- K2ZnPbO4 (space group P2/m): DFT (PBEsol) bulk modulus B 89 GPa